Simulation summary

bulk SnO<sub>2</sub> (P42/mnm) in which Se substitutes for 3.12 mol% of the O (dopant density 1.7×10²¹ cm⁻³) (periodic array of neutral dopants, undoped r2SCAN lattice, site symmetry m, no SOC) was studied in HSE06 on r²SCAN geometries (remark: not checked against measurements; another form is close in energy, and other methods may prefer it), where its calculated Ē_IB − E<sub>VBM</sub> of the lowest in-gap impurity band equals 0.59 eV, its calculated E<sub>IB</sub>,bottom − E<sub>V</sub> for the lowest impurity band in the gap equals 0.48 eV, its calculated lowest gap impurity band, upper edge above the VBM equals 0.66 eV, its occupation of the lowest impurity band in the band gap equals 100 %, its fraction on Se of the lowest impurity band in the gap equals 27 % and its Se-neighbor share of the lowest in-gap impurity band equals 11 %. Within LAK on r²SCAN+rVV10 geometries, Ru-doped 2H-MoSe<sub>2</sub> (P63/mmc) with 4.17% of Mo sites substituted (6.7×10²⁰ cm⁻³) (bulk layered crystal, periodic neutral dopants, undoped r2SCAN+rVV10 lattice, site symmetry mm2, no SOC) (remark: not checked against measurements; another form is close in energy, and other methods may prefer it) is found to have a calculated Ē_IB − E<sub>VBM</sub> of the lowest in-gap impurity band of 0.42 eV, a calculated E<sub>IB</sub>,bottom − E<sub>V</sub> for the lowest impurity band in the gap of 0.32 eV, a calculated lowest gap impurity band, upper edge above the VBM of 0.47 eV, an occupation of the lowest impurity band in the band gap of 100 %, a fraction on Ru of the lowest impurity band in the gap of 18 % and a Ru-neighbor share of the lowest in-gap impurity band of 11 %. Within r2SCAN, 3C-SiC (F-43m) with Pb on 1.56% of the C sites (7.6×10²⁰ cm⁻³) (periodic array of neutral dopants, at the undoped r2SCAN lattice, no spin-orbit coupling) (remark: not checked against measurements) is found to have a calculated Ē_IB − E<sub>VBM</sub> of the lowest in-gap impurity band of 0.83 eV, a calculated E<sub>IB</sub>,bottom − E<sub>V</sub> for the lowest impurity band in the gap of 0.65 eV, a calculated lowest gap impurity band, upper edge above the VBM of 1.33 eV, an occupation of the lowest impurity band in the band gap of 100 %, a fraction on Pb of the lowest impurity band in the gap of 32 % and a Pb-neighbor share of the lowest in-gap impurity band of 22 %. heavily Ti-doped 4H-SiC (P6_3mc) with 2.78% substitution on the C sublattice (1.3×10²¹ cm⁻³) (dopants: neutral and periodic, site: quasi-cubic, neighbors: 4 Si, lattice: undoped r2SCAN, site symmetry: m, SOC: off) was studied in TASK on r²SCAN geometries (remark: not checked against measurements), where its calculated Ē_IB − E<sub>VBM</sub> of the lowest in-gap impurity band equals 1.10 eV, its calculated E<sub>IB</sub>,bottom − E<sub>V</sub> for the lowest impurity band in the gap equals 0.98 eV, its calculated lowest gap impurity band, upper edge above the VBM equals 1.21 eV, its occupation of the lowest impurity band in the band gap equals 100 %, its fraction on Ti of the lowest impurity band in the gap equals 45 % and its Ti-neighbor share of the lowest in-gap impurity band equals 25 %.